Q: What does scalar-relativistic PBE0 give for a single gas-phase pair of neutral Ar and Cr atoms (pair energy minus the sum of the isolated-atom energies, lowest state found) (remark: not checked against measurements)?
A: The potential energy of interaction with the atoms 0.5 Å apart is 878.1 eV, the potential energy of interaction with the atoms 0.6 Å apart is 518.1 eV, the potential energy of interaction with the atoms 0.7 Å apart is 308.1 eV, the potential energy of interaction with the atoms 0.8 Å apart is 181.9 eV, the potential energy of interaction with the atoms 0.9 Å apart is 114.3 eV and the potential energy of interaction with the atoms 1 Å apart is 76.61 eV.

Task: estimate the ωB97X-D3(BJ) result for the transition state of the gas-phase reaction Hf(MeCp)2(CH3)2 + cyclo[OSiH2OSiH2] → Hf(OSiH2OSiH2CH3)(MeCp)2(CH3) (singlet path; second reactant: a molecular model of a siloxane ring of two Si; surface modeled: silica).
Answer: forming Si–C bond length 2.58 Å and Si–C Mayer bond order (forming bond) 0.26

Task: estimate the optB88-vdW//rev-vdW-DF2 result for scission of surface-bound CH3CCHCC into surface-bound CH3CCH and C2 on Mo(321) (remark: not checked against measurements).
Answer: reaction energy for separately adsorbed reactants and products -0.62 eV

Q: What does DD-PBE0 on HSE06 geometries give for the (v_C + v_C) complex in β-SiC (3C polytype, charge +1, spin 1/2, about Cs symmetry, nucleus: Si with 2 C at 2.02 Å and 3 Si at 2.38 to 2.63 Å, 2.63 Å from the atom with the most spin) (remark: the isotropic part lacks core polarization)?
A: The ²⁹Si isotropic hf coupling (Axx + Ayy + Azz)/3 is 82.5 MHz and the silicon-29 dipolar hyperfine coupling constant (A∥ − A_iso)/2 is -8.26 MHz.

Q: What does PBE0-D3(BJ)//ωB97X-D3(BJ) give for the gas-phase reaction WF6 + HOSiH2OSiH2OH → W(OSiH2OSiH2OH)F5 + HF (path: proton relay through the neighboring OH; second reactant: a molecular model of a pair of neighbouring silanols; surface modeled: silica) (remark: not checked against measurements; the direct proton transfer may be lower)?
A: The singlet TS enthalpy relative to isolated reactants (T = 298 K) is 46.7 kJ/mol.

Q: What does r²SCAN+rVV10 give for a surface Cu atom (bonded to 9 Cu, and to Mo of the adsorbate; 0.1 Å below the adsorbate-free surface's top heavy atom; one of 2 alike) beside the adsorbed product of the step MoCl3* → MoCl2* + Cl* (earlier: MoCl5 dissociates at its bond to Cl, then the fragment gives Cl to the face) on bare (111)-oriented copper surface (coverage = 1.14/nm2) (remark: the product may have lower forms)?
A: The shortest Cu-Cu bond distance is 2.44 Å, the largest bonded Cu–Cu distance is 2.57 Å and the bond length between surface Cu and adsorbate Mo is 2.50 Å.

Task: estimate the r²SCAN+rVV10 result for a substrate-free Hf0.5Zr0.5O2 film 12 cation layers thick, cut parallel to the (100) plane of the monoclinic P21/c crystal (plane-by-plane Hf/Zr ordering, uncovered surfaces) (remark: not checked against measurements).
Answer: mean bond length in cation plane 1 from each surface, averaged over both sides 2.078 Å, mean bond length in cation plane 2 from each surface, averaged over both sides 2.130 Å, mean bond length in cation plane 3 from each surface, averaged over both sides 2.135 Å, mean bond length in cation plane 4 from each surface, averaged over both sides 2.134 Å, mean bond length in cation plane 5 from each surface, averaged over both sides 2.134 Å and mean bond length in cation plane 6 from each surface, averaged over both sides 2.134 Å

Task: estimate the r2SCAN meta-GGA result for rs-GaN with 50 cation% Sc (zero stress, one Ga24Sc24N48 special quasirandom structure (SQS)) (remark: the same calculation in r2SCAN+rVV10 missed its lab check).
Answer: energy relative to the wurtzite-type (B4) structure 198.2 meV per formula unit

Task: estimate the r2SCAN meta-GGA result for the Σ13 (320)[001] symmetric tilt grain boundary in CsCl-type IrAl.
Answer: shortest Al–Al interatomic distance 2.49 Å, shortest Al–Ir interatomic distance 2.48 Å and shortest Ir–Ir interatomic distance 2.75 Å

Q: What does r²SCAN+rVV10 give for the reaction C3H9OSi* + H2 → C3H10OSi + H* at a full inhibitor layer of (dimethylamino)trimethylsilane (bound by SiMe3(NMe2) + H* → SiC3H9* + C2H7N; 2.7 per nm²) on amorphous Al2O3 with 7.2 OH per nm² (1.11 nm² cell) (remark: one patch of a glass that a learned potential made; the slab has a lower form)?
A: The net Bader charge of the reacting Al atom at the TS is 2.57 e and the net Bader charge of the reacting O atom at the TS is -1.55 e.

Task: estimate the HSE06 hybrid DFT result for Fe on Zr's site in monoclinic ZrO2 (P21/c) (charge -1, spin 5/2, about C1 symmetry, nucleus: O with 1 Fe at 1.97 Å and 2 Zr at 2.07 to 2.14 Å, 1.97 Å from the atom with the most spin).
Answer: isotropic part of the ¹⁷O hyperfine tensor -13.3 MHz, ¹⁷O anisotropic HFCC A_aniso (A∥ = A_iso + 2A_aniso) -2.42 MHz, quadrupolar coupling constant χ of oxygen-17 -2.22 MHz, EFG asymmetry (Vxx − Vyy)/Vzz 0.22, Voronoi spin population of the atom 0.142 electrons and s-orbital spin population in the atom's PAW sphere 0.008 electrons

Q: What does optB88-vdW//rev-vdW-DF2 give for oxygen-assisted abstraction N2H4* + O* → NH2NH* + OH* on Ru(0001) precovered with 9.8 O per nm² (surface cell area 1.02 nm²) (remark: not checked against measurements)?
A: The reaction energy for separately adsorbed reactants and products is -0.13 eV.

Task: estimate the transition-state theory on rev-vdW-DF2//r²SCAN+rVV10 result for the reaction PhSH → S* + C6H5* + H* (in which further bonds part too; PhSH = benzenethiol) on W (110), bare (A = 1.13 nm², P = 10 Pa) (remark: this method missed its lab check on sticking probabilities; a lower path may exist; other bonds change too; with estimated vibrations).
Answer: lg(r_net / s⁻¹) per site, competing pathways excluded, T = 150 °C 4.4, lg(r_net / s⁻¹) per site, competing pathways excluded, T = 250 °C 4.3, lg(r_net / s⁻¹) per site, competing pathways excluded, T = 350 °C 4.3 and lg(r_net / s⁻¹) per site, competing pathways excluded, T = 450 °C 4.3

Task: estimate the r2SCAN meta-GGA result for a N_O center in beta-Ga2O3 (C2/m) (oxygen site having 3 gallium neighbours, mean distance 1.91 Å, excess of spin-up over spin-down worth 1 μB at charge +4 and 0 μB at charge +3) (remark: it has rearranged away from the named sites; the same atoms are lower as another defect; one charge is never the lowest (negative U); the spin is unsure).
Answer: ΔQ in the one-dimensional configuration coordinate diagram (+4/+3) 3.18 amu^½ Å and maximum displacement of any atom between the q = +4 and q = +3 geometries 0.32 Å

Q: What does PBEsol ΔSCF on r²SCAN+rVV10 geometries give for a C atom (in C3H9HfNO; bonded to 3 H and N) of the adsorbed product of the step (O)2Hf(NEtMe)2* + H2O → (O)2Hf(NEtMe)(OH)* + HNEtMe (earlier: Hf(NEtMe)4 binds at O-H and loses NEtMe as HNEtMe, then the grafted group loses NEtMe as HNEtMe to another O-H) on amorphous SiO2 with 4.1 OH groups/nm² (coverage = 0.69/nm2) (remark: not checked against measurements; one small patch, and a learned potential made the glass; the surface is metastable, as it has a lower form; the product may have lower forms)?
A: The C 1s binding energy shift vs. C bound to 3 H and N in gaseous TEMAH is 0.18 eV.

Task: estimate the ωB97M(2)//PBE0-D3(BJ) result for the gas-phase reaction Ni(CO)3(PH3) → Ni(CO)3 + PH3 (remark: this method missed its lab check).
Answer: bond strength as the dissociation enthalpy at T = 298 K 135.7 kJ/mol

Q: What does LAK on r²SCAN geometries give for an O atom (bonded to 3 In and 1 Zn; 2.66 Å from the defect) at an O vacancy (charge 0; the missing O was bonded to 3 In and 1 Zn; nearest metals In at 1.7 Å, Zn at 2.0 Å, In at 2.5 Å, In at 2.9 Å and In at 2.9 Å) in underdense amorphous InGaZnO4 of density 5.53 g/cm³ (remark: such values missed their lab check; a learned potential made the glass)?
A: The ¹⁷O NMR quadrupolar coupling parameter C_Q is -3.17 MHz.

Q: What does LAK on r²SCAN geometries give for an O atom (bonded to 3 In and 1 Zn; 3.61 Å from the defect) at interstitial H (charge -1; as H on metal; nearest metals Zn at 1.6 Å, In at 2.1 Å, In at 3.1 Å, In at 3.6 Å and Zn at 3.6 Å) in amorphous In-Zn oxide (In:Zn = 2:1) (remark: such values missed their lab check; a learned potential made the glass; usually not the lowest form at this charge)?
A: The ¹⁷O NMR quadrupolar coupling parameter C_Q is 3.29 MHz.

Q: What does RPBE at r²SCAN's lattice give for the (In_Hf + Si_Hf) complex in baddeleyite-type HfO2 (C1-symmetric defect with net charge -1)?
A: The ⟨d(Si–O)⟩ over 2 O neighbors of the defect Si is 1.658 Å.

Task: estimate the RPBE result for the Mo adatom on Al/Mo-terminated A15 Mo3Al(211) (bulk-terminated, minimum-surface-energy termination) (remark: not checked against measurements; this ideal face wouldn't be stable in equilibrium).
Answer: E_form^eff (T = 300 °C, vs. bulk crystal at exact stoichiometry) 0.43 eV

Task: estimate the LAK on r²SCAN geometries result for a Ga atom (bonded to 5 O; 3.51 Å from the defect) at interstitial H (charge -1; as H on metal; nearest metals In at 1.8 Å, Ga at 2.7 Å, Ga at 2.7 Å, Zn at 2.8 Å and Zn at 2.9 Å) in In-Ga-Zn oxide (amorphous, 1:3:2 metal atomic ratio) (remark: such values missed their lab check; a learned potential made the glass; usually not the lowest form at this charge).
Answer: ⁷¹Ga QCC (C_Q) -15.6 MHz

Q: What does collision-limit rate theory on PBE0-D3(BJ)//ωB97X-D3(BJ) give for the gas-phase protolysis Ir(acac)(cod) + CH3OH → Ir(CH3O)(cod) + Hacac (Hacac: acetylacetone (enol), acac: acetylacetonate, cod: 1,5-cyclooctadiene) (remark: the same calculation in ωB97M-V missed its lab check on rates; no saddle was found, and the real rate may be far lower)?
A: The log10 k∞ at 100 °C (upper limit, k∞ in cm³ molecule⁻¹ s⁻¹) is -27.6, the log10 k∞ at 200 °C (upper limit, k∞ in cm³ molecule⁻¹ s⁻¹) is -23.3, the log10 k∞ at 300 °C (upper limit, k∞ in cm³ molecule⁻¹ s⁻¹) is -20.6 and the log10 k∞ at 400 °C (upper limit, k∞ in cm³ molecule⁻¹ s⁻¹) is -18.6.

Task: estimate the r²SCAN-D4//ωB97X-D3(BJ) result for the gas-phase reaction e + TaF(NH2) → NH2⁺ + TaF + 2e (remark: not checked against measurements; a ground state's spin is unsure).
Answer: thermodynamic threshold (T = 0 K) 15.83 eV

Q: What does HSE06 on r²SCAN geometries give for an O atom (bonded to 4 In; 3.89 Å from the defect) at an O vacancy (charge 0; the missing O was bonded to 3 In and 1 Zn; nearest metals In at 1.7 Å, In at 1.9 Å, Zn at 2.2 Å, In at 2.7 Å and In at 3.5 Å) in In-Ga-Zn oxide (amorphous, 5:1:3 metal atomic ratio) (remark: such values missed their lab check; a learned potential made the glass)?
A: The ¹⁷O NMR quadrupolar coupling parameter C_Q is 1.13 MHz.

Task: estimate the r²SCAN+rVV10 result for Sn-doped rutile TiO2 (1 Sn replacing Ti in 8 formula units) (pseudomorphic (101) film on MoO2, P1 symmetry, referred to the ideal rutile axes) (remark: not checked against measurements; for one orientation of the dopants; the cell is polar, so this may be a frozen ferroelectric's response; undoped rutile TiO2 comes out much too soft; includes local shifts around the defects).
Answer: point-charge polarization with formal ionic charges 6.2 μC/cm²

Q: What does ωB97M-V//ωB97X-D3(BJ) give for the gas-phase dissociation PtS → Pt + S (remark: not checked against measurements; includes a large, rough spin-orbit shift; a ground state's spin is unsure)?
A: The bond cleavage energy at 0 K is 3.70 eV.

Task: estimate the HSE06 (partly with r²SCAN force constants) + T-matrix and Boltzmann transport result for a B_In center in In1 P1 (zero net charge) (remark: the same calculation in r2SCAN missed its lab check).
Answer: defect concentration for a 10% reduction in lattice thermal conductivity at 300 K 4.3e+18 cm^-3 and defect concentration for a 50% reduction in lattice thermal conductivity at 300 K 5.8e+19 cm^-3

Task: estimate the r²SCAN+rVV10 result for a shorted capacitor of polar (Pca21) Hf0.5Zr0.5O2 (001) between Mo(110) electrodes (4 cation planes thick, ordered alloy, bcc Mo strained to fit the film, abrupt single-domain model, polarization counted from cubic fluorite) (remark: not checked against measurements; rough, as the film has no bulk-like middle).
Answer: out-of-plane polarization at the film center normalized to the bulk value 96 %

Q: What does DFT (PBEsol) give for BaPdSi (P213) (r2SCAN structure)?
A: The specific Sharvin conductance, (001) plane is 0.155 ×10¹⁵ S/m², the specific Sharvin conductance, (110) plane is 0.160 ×10¹⁵ S/m² and the specific Sharvin conductance, (111) plane is 0.162 ×10¹⁵ S/m².

Q: What does r²SCAN+rVV10//rev-vdW-DF2 give for C2H5-precovered Rh(111) (5.1 C2H5 per nm²) with adsorbed RhCl(PF3)2 (surface cell area 1.57 nm²) (remark: the slab's lower magnetic state isn't used; a rough estimate, and no saddle)?
A: The E_barrier for adlayer penetration, from the gas phase is 0.28 eV.

Q: What does RPBE give for a C_N center in WC-type TaN (remark: not checked against measurements)?
A: The relaxation volume is 1.5 Å^3, the slope of the defect formation energy versus biaxial strain in the (001) plane (tensile positive) is -63 meV/% and the ∂E_form/∂ε for [100] uniaxial loading with free lateral relaxation, tensile strain positive is -22 meV/%.

Q: What does optB88-vdW//rev-vdW-DF2 give for O2 on the Si/Ti-terminated (0001) surface of Ti5Si3 (remark: the same calculation in rev-vdW-DF2 missed its lab check on binding energies; the program warned about an electronic state; some starts fell apart, so it may be short-lived)?
A: The free energy of adsorption with harmonic vibrational contributions at 200 °C and 10 Pa is -1.30 eV, the free energy of adsorption with harmonic vibrational contributions at 300 °C and 10 Pa is -1.05 eV and the free energy of adsorption with harmonic vibrational contributions at 400 °C and 10 Pa is -0.81 eV.